First-principles data

r2SCAN+D3(BJ) predicts that triclinic InGaSTe in P1, No. 1 has an a-axis length of 4.019 Å, a unit-cell edge length b of 5.393 Å, a lattice parameter c of 5.771 Å, a theoretical density of 5.093 g/cm3, a ⟨dNN⟩ of 2.478 Å and a mean S–neighbor distance (3 nearest neighbors) of 2.498 Å.